Computed values

We ran r²SCAN on Au₂GeP₂ (C2/m) and found that its formation energy is -0.10 eV atom⁻¹.
When Sm2MgPtO6 (P21/c) is calculated with r²SCAN, the formation energy is -2.75 eV atom⁻¹.
When Rh₂In₅ (C2/m) is calculated with rev-vdW-DF2, the formation energy is -0.26 eV atom⁻¹.
In experiments on SnO2 (rutile, P42/mnm), the formation enthalpy is -138.8 kcal/mol, or -2.006 eV/atom. When alpha-PbO2-type SnO2 (Pbcn) is calculated with r²SCAN, the formation energy is -1.85 eV atom⁻¹.
We ran optB86b-vdW on TaMo₂ (I4/mmm) and found that its formation energy is -0.17 eV atom⁻¹.
We ran HSE06+D3 on BiSb₃Te₆ (R3̄m) and found that its formation energy is -0.16 eV atom⁻¹.
When ordered Mg₀.₇₅Hg₀.₂₅S (P4̄3m) is calculated with r2SCAN+rVV10, the formation energy is -1.28 eV atom⁻¹.
We ran r²SCAN on Co₇Ga₃ (C2/m) and found that its formation energy is -0.11 eV atom⁻¹.